Computed values

Ge (Fd-3m) with Si on 3.12% of the Ge sites (1.4×10²¹ cm⁻³) (periodic array of neutral dopants, at the undoped r2SCAN lattice, no spin-orbit coupling, conduction band edge taken at L) was studied in HSE06 on r2SCAN geometries (remark: not checked against measurements), where its host-band free-carrier count per dopant equals 0.00 and its energy separation of filled and empty bands in the doped crystal at the calculated k-points equals 0.733 eV.
The C<sub>O</sub>–H<sub>i</sub> pair in monoclinic hafnium oxide (charge +3, at a 3-fold site of O, C1 symmetry) was studied in HSE06 at r2SCAN's lattice, where its d(C–H) at the defect equals 1.078 Å.